RuNi2Cu2Al5 (space group P4/mmm), (110) surface plane, slab thickness = 6.3 Å; r2SCAN; work function 4.8 eV
NiPo (nickel polonide) (space group P6_3/mmc), (10-10) surface plane, slab thickness = 3.6 Å; PBEsol; work function 4.0 eV
Sr4SnP (space group P4/mmm), (101) surface plane, slab thickness = 4.4 Å; PBEsol; work function 2.2 eV
Sc2O (space group I4_1/amd), (001) surface plane, slab thickness = 12.0 Å; PBEsol; work function 3.0 eV
SmScSi (space group I4/mmm), (001) surface plane, slab thickness = 7.8 Å; PBEsol; work function 2.3 eV
BaCo2N2, thin film exposing the (101) face, around 8 Å in thickness, indices relative to the ordered structure's axes, outermost Co exchanged for Zn; WC; work function 2.5 eV
Fe5CoNi4, thin film exposing the (110) face, film thickness ca. 8 Å, Miller indices {310} in the underlying tetragonal lattice, Pt substitution at the outermost Fe positions; r2SCAN; work function 4.5 eV
LuAu3 (space group Pmmn), (100) surface, 4.9 Å film; r²SCAN+rVV10; work function 4.4 eV